Computed values

## CuMgInF$_6$ (space group P4$_2$nm, #102)
r2SCAN results
Cu 3d orbital occupancy per atom: 9.8
normalized first moment of the occupied Cu 3d projected density of states about E$_F$: -0.47 eV
In 5s orbital occupancy per atom: 0.4
normalized first moment of the occupied In 5s projected density of states about E$_F$: -9.45 eV
In 5p orbital occupancy per atom: 0.5
normalized first moment of the occupied In 5p projected density of states about E$_F$: -7.91 eV